Calculated properties

GAM gives BaCuSeO6 [P312] a D(E) averaged from about 0.2 eV below to about 0.2 eV above EF of 0.669 states/eV per atom.